We ran r2SCAN+rVV10 on HI on the bare copper (111) surface (intact molecule, surface coverage 1.14 nm^-2) (remark: at best metastable, as a reacted form is lower in r2SCAN+rVV10) and found that its shortest adsorbate–surface I–Cu distance is 2.73 Å and its largest adsorption-induced change in I-H bond length is 0.019 Å.